Simulation summary

According to r2SCAN, Rh₅MoMg₂B₂ (P4/mbm, tetragonal) has a wavelength at the reflectance minimum of 620 nm and a reflectivity at the bottom of the spectral dip of 49 %. At the r2SCAN level, Hf₂MgP₃ (P3̄m1, trigonal) shows a wavelength at the reflectance minimum of 650 nm and a reflectivity at the bottom of the spectral dip of 31 %. According to r2SCAN, MoTa₂Hf (Immm, orthorhombic) has a wavelength at the reflectance minimum of 500 nm and a reflectivity at the bottom of the spectral dip of 47 %. At the r2SCAN level, Ga₁₂PtCa₂ (P4/mmm, tetragonal) shows a wavelength at the reflectance minimum of 690 nm and a reflectivity at the bottom of the spectral dip of 56 %. At the r2SCAN level, Mg₁₃Sc₃ (Amm2, orthorhombic) shows a wavelength at the reflectance minimum of 400 nm and a reflectivity at the bottom of the spectral dip of 60 %. According to r2SCAN, YZnGe2 (I4/mmm) has a wavelength at the reflectance minimum of 500 nm and a reflectivity at the bottom of the spectral dip of 45 %. According to r2SCAN, CuPdCaP₂ (I4̄m2, tetragonal) has a wavelength at the reflectance minimum of 420 nm and a reflectivity at the bottom of the spectral dip of 37 %. At the r²SCAN+rVV10 level, Rh₂AgTe₄ (Fd3̄m, cubic) shows a wavelength at the reflectance minimum of 410 nm and a reflectivity at the bottom of the spectral dip of 41 %. At the r2SCAN level, NiMg₂Ba (Cmcm, orthorhombic) shows a wavelength at the reflectance minimum of 600 nm and a reflectivity at the bottom of the spectral dip of 57 %. At the r2SCAN level, CuMg (Pm3̄m, cubic) shows a wavelength at the reflectance minimum of 670 nm and a reflectivity at the bottom of the spectral dip of 69 %. At the r2SCAN level, Ag₂CuY (Cmcm, orthorhombic) shows a wavelength at the reflectance minimum of 410 nm and a reflectivity at the bottom of the spectral dip of 45 %. At the r2SCAN level, Ba3Pd2O7 (I4/mmm) shows a wavelength at the reflectance minimum of 440 nm and a reflectivity at the bottom of the spectral dip of 13 %. According to r2SCAN, AgLaCaGe (F4̄3m, cubic) has a wavelength at the reflectance minimum of 650 nm and a reflectivity at the bottom of the spectral dip of 44 %. At the r²SCAN+rVV10 level, PtY₆Te₃S₂ (C2/m, monoclinic) shows a wavelength at the reflectance minimum of 460 nm and a reflectivity at the bottom of the spectral dip of 23 %. According to r²SCAN+rVV10, Zr₂GaTe₄ (C2/m, monoclinic) has a wavelength at the reflectance minimum of 530 nm and a reflectivity at the bottom of the spectral dip of 25 %. At the r2SCAN level, RuCo₃Mn₄ (Pmmm, orthorhombic) shows a wavelength at the reflectance minimum of 650 nm and a reflectivity at the bottom of the spectral dip of 45 %.